First-principles data

compound, case, functional, remark, formation energy (charge +1) [eV]
an O vacancy holding one H in amorphous In-Ti oxide (In:Ti = 5:1), "mean over sites, Fermi level at the conduction band minimum, against ½O2 and ½H2", HSE06, "a learned potential made the glass; not checked against measurements; single trapped electrons weren't searched, and may be lower in hybrids", 3.04